Calculated properties

Formula  Space group  Case  Method  Remark  Result  measured
N4 O4 Sb1 Ta3  Cm, monoclinic  -  LDA+U  doubtful  hole mass (harmonic mean over directions) 1.112 m_e  -
ordered In0.5Al0.5Sb  P-4m2, tetragonal  +4.5% shear strain between [001] and [110]  GGA-PBE  doubtful  mean electron effective mass 0.05 m_e  -
Al1 As1 In1 Sb1  P3m1, trigonal  +1.5% biaxial strain in the (10-10) plane  GGA-PBEsol  without LO-TO splitting  highest zone-center phonon frequency 330 cm-1  -
Ti3In2Ga3  P-6m2  on the lattice of Sc3In2Ga3  GGA-PBE  -  density of states within about 0.2 eV of the Fermi level 0.910 states/eV per atom  -
cadmium zinc telluride Cd2ZnTe3  Cm, monoclinic  -0.5% uniaxial strain along [001]  Stillinger-Weber (force field)  -  energy relative to the unstrained cell 0.144 meV/atom; uniaxial stress, positive in tension -0.279 GPa  -
Cs1 F6 Hg1 Mn1 Rb1  P42/mmc, tetragonal  -  LDA+U  doubtful: it includes the strain energy of another functional's geometry  energy relative to the F-43m order -82.93 meV/atom  -
nitratine (NaNO3)  -  at 3 GPa  PW91  -  computed smallest direct gap 3.342 eV  -
C  Fd-3m  -  GFN1-xTB (tight binding)  -  computed band gap 6.04 eV  band gap 5.48 eV (diamond, 298 K)